* SnPb3S2Se2, sheet: MACE-MPA-0 (machine-learned potential) energy of formation -0.47 eV/atom
* ordered AlP0.5As0.5 (P-4m2): GGA-PBE bulk modulus 75 GPa
* VGe3 (Pm-3n), +1.5% uniaxial strain along [111], other dimensions held: GGA-PBEsol mean distance to the nearest neighbour 2.590 Å, shortest distance from Ge to its first shell of neighbours 2.520 Å, longest distance from Ge to its first shell of neighbours 3.108 Å
* B3SbAs2 (Imm2): r²SCAN hole mass (harmonic mean over directions) 0.220 m_e
* matlockite-type CaFCl: GGA-PBE bulk modulus 46 GPa
* Mg6SiSnGe (Imm2), +0.8% (010) biaxial strain: GGA-PBE lattice constant a 4.661 Å, lattice constant b 6.508 Å, lattice constant c 13.93 Å, density 2.872 g/cm³, mean distance to the nearest neighbour 2.796 Å, shortest distance from Ge to its first shell of neighbours 2.798 Å
* delafossite CuInO2, -1.6% (10-10) biaxial strain: GGA-PBE energy relative to the unstrained cell 6.015 meV/atom, mean in-plane stress, positive in tension -4.122 GPa
* defect chalcopyrite HgGa2Se4 (I-4): r²SCAN+rVV10 energy of formation -0.59 eV/atom